Calculated properties

Q: What does PBE0-D3(BJ)//ωB97X-D3(BJ) give for the gas-phase ligand exchange ZrCl4 + GeH4 → ZrHCl3 + GeH3Cl (remark: not checked against measurements)?
A: The heat of reaction ΔH at 298 K is 134.8 kJ mol⁻¹.

Q: What does PW6B95-D3(BJ)//ωB97X-D3(BJ) give for the vapor-phase exchange reaction [Hf(N(CH₃)₂)4] + SiH(CH₃)₃ → [HfH(N(CH₃)₂)3] + Si(CH₃)₃(N(CH₃)₂) (remark: not checked against measurements)?
A: The heat of reaction ΔH at 298 K is 39.5 kJ mol⁻¹.